Computed values

- wolframite-type gallium niobate: r2SCAN mean distance from the Ga site to its 8 nearest neighbours 2.268 Å
- GaAl<sub>2</sub>Cu<sub>3</sub>Se<sub>6</sub> (space group C2, No. 5): HSE06+D3 mean distance from the Ga site to its 8 nearest neighbours 2.624 Å